Compound, Symmetry, Case, Method, Remark, Result
BN, F-43m, Si_N, DD-RSH-CAM, -, luminescence band width at room temperature for capture of an electron by the defect with charge 0 0.74 eV
AgCuHgSiS₄, I-4, Al_Si, r²SCAN with HSE06 band edges, -, no. of unpaired e⁻ (charge 0) 1; no. of unpaired e⁻ (charge -1) 0.00
Ta3B2, P4/mbm, "(110) surface, ending in half a plane of Ta over 2 Ta", DFT (r2SCAN), -, work function φ 4.28 eV
HfO₂, Pca2₁, (Hᵢ + Vac_O) complex, hybrid DFT (HSE06), the atom fills the vacancy, binding energy for Fermi energy at mid-gap (energy released on pairing) 1.17 eV; binding energy for neutral pair from neutral constituents (energy released on pairing) 2.91 eV
CuAl₀.₇₅In₀.₂₅Se₂, I-42d, chemically disordered alloy, DFT (r2SCAN), -, average Al–Se nearest-neighbor distance 2.41 Å; average In–Se nearest-neighbor distance 2.59 Å
V₀.₇₅Ge₀.₂₅O₂, Pmma, chemically disordered alloy, r²SCAN+U, -, mean atomic volume 9.7 Å3/atom
Y₂O₃, Ia-3, "interstitial S (Sᵢ) diffusion, bixbyite, charge state -2", hybrid DFT (HSE06), "In r2SCAN a form with the displaced host atom further from the guest, or the host further rearranged, lies up to 1.1 eV below the lowest compact form", energy barrier for three-dimensional migration 1.64 eV
MoP₂, Cmc2₁, "Vac_P⁰, 4a position, fractional coordinates 0, 0.3, 0.2, phosphorus-rich environment", DFT (r2SCAN), -, formation energy of the unrelaxed defect 3.48 eV; ΔM_net 0.0 Bohr magnetons
anatase TiO₂, -, N_O, DFT (r2SCAN), -, metastable (−/0) CTL above the VBM 0.99 eV
CaCu₂Ge₂, I4/mmm, "(101) surface, terminated by half a layer of Ca over Cu", DFT (r2SCAN), -, work function φ 3.30 eV
Ge₃TeSe₂, P3m1, "Vac_Se, 1c position, (x, y, z) = (2/3, 1/3, 0.12)", r²SCAN+rVV10 with HSE06 band edges, further charges may be stable, (0/2+) CTL above the VBM 0.34 eV; (0/2+) CTL below the CBM 0.35 eV
Ba3NF3, P21/m, self-trapped hole, DFT (r2SCAN), -, EST 0.48 eV; Et − Ev 1.12 eV; lattice deformation energy 0.64 eV
Al₂O₃, R-3c, "interstitial Mn (Mnᵢ) diffusion, corundum, charge state +3, unpaired electrons: 2", hybrid DFT (HSE06), "If the spin changes on the way, to 4 unpaired electrons, the barrier in r2SCAN could be as low as 2.45 eV; In HSE06 the form with 4 unpaired electrons is 0.11 eV lower, and its own barrier is 2.27 eV", energy barrier for three-dimensional migration 3.58 eV
Si, -, "interstitial B (Bᵢ) diffusion, charge state +1", hybrid DFT (HSE06), -, migration barrier in all three dimensions 0.74 eV
ZnSe, -, Hᵢ, hybrid DFT (HSE06), -, metastable (0/+) CTL above the VBM 2.23 eV; metastable (0/+) CTL below the CBM 0.19 eV; metastable (−/0) CTL above the VBM 1.20 eV; metastable (−/0) CTL below the CBM 1.22 eV
ZrSe₅, Cmcm, "(010) surface, terminated by 2 Se over ZrSe", r²SCAN+rVV10, -, energy per unit area to cleave the crystal 17.7 meV Å⁻²; direction-averaged surface stress (tensile positive) -0.1 N/m